Simulation summary

compound & space group & system & theory & remark & electronic density of states near the Fermi level (within about 0.2 eV) [states/eV per atom] \\
\hline
C2As2Te & P-3m1 & - & PBEsol+D3(BJ) & - & 0.229 \\
Ga1 Nb2 Rh1 & Pmmm & (110) surface plane, 11.6 Å thin film & PBE & - & 0.718 \\
Au2 Ba1 O4 Pb1 & C2/m & (010) surface plane, 9.5 Å thin film & PW91 & doubtful & 0.402 \\
Mo1 N1 & P6$_{3}$/mmc & (11$\bar{2}$0) surface plane, 4.2 Å thin film & PBEsol & - & 0.466 \\
cubic ZrC & - & (001) surface plane, 9.4 Å thin film & PBEsol & - & 0.156 \\
T′-La$_{2}$CuO$_{4}$ & I4/mmm & - & PBEsol & doubtful & 0.132 \\
Ge1 Ni1 & - & (010) surface slab, thickness ≈ 10 Å & LDA & - & 0.409 \\
Ge1 Ni1 Pt1 & I$\bar{4}$m2 & (100) surface plane, 7.7 Å thin film & PBE & - & 0.731 \\